Calculated properties

With DFT-PBE, we obtain for MgZn$_{2}$O$_{3}$ [Cm, #8] a shortest Mg nearest-neighbour distance of 1.979 Å and a distance from Mg to its farthest first-shell neighbor of 2.002 Å.

Calculations on clinopyroxene magnesium metagermanate [C2/c, #15] with DFT-PBE yield a shortest Mg nearest-neighbour distance of 2.040 Å and a distance from Mg to its farthest first-shell neighbor of 2.239 Å.

Calculations on MgZn$_{7}$O$_{8}$ [Pm, #6] with DFT-PBE yield a shortest Mg nearest-neighbour distance of 1.980 Å and a distance from Mg to its farthest first-shell neighbor of 1.996 Å.